{"formula": "Gd₂WO₆ (gadolinium tungsten oxide)", "sg": "No. 121", "xc": "r2SCAN", "magnetic moment [μ_B/atom]": 1.56}